Computed values

With DFT (r2SCAN), we obtain for GaIn2O4F (space group Pnma) a net magnetic moment of 0.00 μB/atom.
Calculations on Nb4CN2 (space group I4/mmm) with DFT (PBEsol) yield a density of 8.19 g/cm³, an energy above competing phases of 53 meV/atom and a states at Fermi level of 0.46 per eV per atom.
Calculations on GaAsO4 (gallium orthoarsenate) (space group I-4) with DFT (r2SCAN) yield a formation energy of -1.61 eV/atom. In experiments on GaAsO4 (P3121), the formation enthalpy is -240.6 kcal/mol (298 K).
With r2SCAN+U, we obtain for MnTe2 (manganese ditelluride) (space group P-3m1) a formation energy of -0.29 eV/atom. Experimentally, MnTe2 (Pa-3) has a formation enthalpy of -125.6 kJ/mol.
With r2SCAN+rVV10, we obtain for Pa2InO6 (space group P-3m1) a net magnetic moment of 0.00 μB/atom.
With r2SCAN+U, we obtain for a neutral O-site vacancy in V3Al2Na3O12 (space group Ia-3d) a change of the net moment by a vacancy of 2 μB.
Calculations on In11GdGe6Te36 (space group P1) with r2SCAN+rVV10 yield a density of 5.30 g/cm³, an energy above competing phases of 136 meV/atom and a cohesive energy of 2.93 eV/atom.
With DFT (r2SCAN), we obtain for AlW2Ti2C3 (space group P-6m2) a density of 9.44 g/cm³, an energy above competing phases of 38 meV/atom, a cohesive energy of 7.02 eV/atom and a states at Fermi level of 0.33 per eV per atom.